Calculated properties

With CCSD(T)//PBE0-D3(BJ), we obtain for the gas-phase reaction ZrCp2Et2 → ZrCp2HEt + C2H4 (remark: not checked against measurements) a reaction enthalpy at 298 K of 93.7 kJ/mol.
Calculations on the gas-phase reaction Y(OtBu)3 + H2O → Y(OH)(OtBu)2 + tBuOH with PBE0-D3(BJ) (remark: not checked against measurements) yield a reaction enthalpy at 298 K of 9.0 kJ/mol and a reaction entropy at 298 K and 1 bar of 25 J/(mol K).
With r2SCAN-D4//ωB97X-D3(BJ), we obtain for the reaction NbF5(g) + SiHCl3(g) → Nb(SiCl3)F4(g) + HF(g) (remark: not checked against measurements) a reaction enthalpy at 298 K of 169.0 kJ/mol.
Calculations on the gas-phase reaction GeI4 + H2O → GeI3(OH) + HI with r2SCAN-D4//PBE0-D3(BJ) (remark: not checked against measurements) yield a reaction enthalpy at 298 K of 42.3 kJ/mol.
With ωB97M-V//ωB97X-D3(BJ), we obtain for the bimolecular gas-phase exchange SiHCl3 + SiH3N(CH3)2 → SiHCl2N(CH3)2 + SiH3Cl (remark: not checked against measurements) a reaction enthalpy at 298 K of -25.6 kJ/mol, a Gibbs energy of reaction at 100 °C and 1 bar of -25.0 kJ/mol, a Gibbs energy of reaction at 200 °C and 1 bar of -24.4 kJ/mol, a Gibbs energy of reaction at 300 °C and 1 bar of -23.6 kJ/mol and a Gibbs energy of reaction at 400 °C and 1 bar of -22.8 kJ/mol.
Calculations on the gas-phase reaction HfF4 + NH3 → HfF3(NH2) + HF with CCSD(T)//PBE0-D3(BJ) (remark: not checked against measurements) yield a reaction enthalpy at 298 K of 108.2 kJ/mol.
With CCSD(T)//ωB97X-D3(BJ), we obtain for the bimolecular gas-phase exchange NiCl2 + AlH3 → NiHCl + AlH2Cl (remark: not checked against measurements; a large T1 diagnostic) a reaction enthalpy at 298 K of -15.8 kJ/mol.
With PBE0-D3(BJ), we obtain for the gas-phase reaction Pd(Me-amd)2 + H2O → Pd(OH)(Me-amd) + HMe-amd (Me-amd: N,N'-dimethylacetamidinato) (remark: not checked against measurements) a reaction enthalpy at 298 K of 136.4 kJ/mol and a reaction entropy at 298 K and 1 bar of 50 J/(mol K).
Calculations on the gas-phase reaction Al(N(CH3)2)2(dmap) → Al(CH3N(CH3)CH2CH(CH2)O)(N(CH3)2) + HN(CH3)2 (dmap: 1-dimethylamino-2-propoxide) with r2SCAN-D4//PBE0-D3(BJ) (remark: not checked against measurements) yield a reaction enthalpy at 298 K of 207.2 kJ/mol.
With ωB97M-V//PBE0-D3(BJ), we obtain for the gas-phase reaction SiH(NMe2)3 + NH3 → SiH(NH2)(NMe2)2 + HNMe2 (remark: not checked against measurements) a reaction enthalpy at 298 K of 5.6 kJ/mol, a Gibbs energy of reaction at 298 K and 1 bar of -2 kJ/mol, a Gibbs energy of reaction at 500 K and 1 bar of -7 kJ/mol and a Gibbs energy of reaction at 700 K and 1 bar of -13 kJ/mol.
With ωB97M-V//PBE0-D3(BJ), we obtain for the gas-phase reaction Ge(OMe)4 + H2S → Ge(OMe)3(SH) + MeOH (remark: not checked against measurements) a reaction enthalpy at 298 K of -5.6 kJ/mol, a Gibbs energy of reaction at 298 K and 1 bar of -13 kJ/mol, a Gibbs energy of reaction at 500 K and 1 bar of -19 kJ/mol and a Gibbs energy of reaction at 700 K and 1 bar of -26 kJ/mol.
With r2SCAN-D4//ωB97X-D3(BJ), we obtain for the bimolecular gas-phase exchange NbI5 + AlH3 → NbHI4 + AlH2I (remark: not checked against measurements) a reaction enthalpy at 298 K of -69.3 kJ/mol.
With ωB97M-V//ωB97X-D3(BJ), we obtain for the bimolecular gas-phase exchange IrCl3 + Al(CH3)3 → Ir(CH3)Cl2 + Al(CH3)2Cl (remark: not checked against measurements; strong spin-orbit coupling is left out) a reaction enthalpy at 298 K of -167.6 kJ/mol, a Gibbs energy of reaction at 100 °C and 1 bar of -170.5 kJ/mol, a Gibbs energy of reaction at 200 °C and 1 bar of -171.6 kJ/mol, a Gibbs energy of reaction at 300 °C and 1 bar of -172.7 kJ/mol and a Gibbs energy of reaction at 400 °C and 1 bar of -173.9 kJ/mol.
With PBE0-D3(BJ)//ωB97X-D3(BJ), we obtain for the gas-phase reaction Hf(MeCp)2(CH3)2 + Si(O)(OSiH3)2 → Hf(OSi(CH3)(OSiH3)2)(MeCp)2(CH3) (second reactant: a molecular model of a silanone, which is an Si=O; surface modeled: silica) (remark: not checked against measurements) a reaction enthalpy at 298 K of -404.7 kJ/mol.
Calculations on the gas-phase reaction cymene → cyclo[C(C(CH2)(CH3))CHCHC(CH3)CHCH] + H2 (cymene: p-cymene) with optB88-vdW//PBE0-D3(BJ) (remark: not checked against measurements) yield a reaction enthalpy at 298 K of 98.6 kJ/mol.
Calculations on the gas-phase reaction SeH(NCO) → Se + HNCO with r2SCAN-D4//PBE0-D3(BJ) (remark: not checked against measurements) yield a reaction enthalpy at 298 K of 101.1 kJ/mol.
Calculations on ZrCl4 + SiF2 → Zr(SiClF2)Cl3 (insertion, gas phase) with r2SCAN-D4//ωB97X-D3(BJ) (remark: the same calculation in ωB97M-V missed its lab check on transition metals' reaction enthalpies; the bond is only partly broken in the product) yield a reaction enthalpy at 298 K of -43.3 kJ/mol.
With PBE0-D3(BJ)//ωB97X-D3(BJ), we obtain for the gas-phase reaction WCl5 + Si(NH2)(OSiH3)3 → W(NH2)Cl4 + SiCl(OSiH3)3 (second reactant: a molecular model of an amino group on oxide; surface modeled: silicon oxynitride) (remark: not checked against measurements; strong spin-orbit coupling is left out) a reaction enthalpy at 298 K of -53.4 kJ/mol.
With ωB97M-V//ωB97X-D3(BJ), we obtain for the gas-phase protolysis TiCl4 + (CH3)3CNH2 → Ti((CH3)3CNH)Cl3 + HCl (remark: this method missed its lab check on transition metals' reaction enthalpies) a reaction enthalpy at 298 K of 31.3 kJ/mol, a Gibbs energy of reaction at 100 °C and 1 bar of 35.1 kJ/mol, a Gibbs energy of reaction at 200 °C and 1 bar of 36.7 kJ/mol, a Gibbs energy of reaction at 300 °C and 1 bar of 38.3 kJ/mol and a Gibbs energy of reaction at 400 °C and 1 bar of 39.8 kJ/mol.
Calculations on the gas-phase reaction MoO2(acac)2 + NH3 → MoO2(NH2)(acac) + Hacac (acac: acetylacetonato) with ωB97M(2)//PBE0-D3(BJ) (remark: not checked against measurements) yield a reaction enthalpy at 298 K of 76.5 kJ/mol.
With ωB97M-V//ωB97X-D3(BJ), we obtain for the gas-phase reaction Zn(C2H5)2 + N2H4 → Zn(NH2NH)(C2H5) + C2H6 a reaction enthalpy at 298 K of -45.3 kJ/mol, a Gibbs energy of reaction at 100 °C and 1 bar of -44.2 kJ/mol, a Gibbs energy of reaction at 200 °C and 1 bar of -43.8 kJ/mol, a Gibbs energy of reaction at 300 °C and 1 bar of -43.4 kJ/mol and a Gibbs energy of reaction at 400 °C and 1 bar of -43.0 kJ/mol.
With r2SCAN-D4//ωB97X-D3(BJ), we obtain for the gas-phase reaction NH3 + SiH(OSiH3)3 → H2 + Si(NH2)(OSiH3)3 (second reactant: a molecular model of a hydride; surface modeled: silica) (remark: not checked against measurements) a reaction enthalpy at 298 K of -68.4 kJ/mol.
Calculations on the reaction MoOCl3(g) + Si2H6(g) → MoO(SiH3)Cl2(g) + SiH3Cl(g) with PBE0-D3(BJ)//ωB97X-D3(BJ) (remark: not checked against measurements) yield a reaction enthalpy at 298 K of -23.0 kJ/mol.
Calculations on the gas-phase reaction cyclo[C(CH(CH3)2)CH2CH2CH(CH3)CH2CH] → cyclo[C(CHCH3)CH2CH2CH(CH3)CH2CH] + CH3 with r2SCAN-D4//PBE0-D3(BJ) yield a reaction enthalpy at 298 K of 267.7 kJ/mol.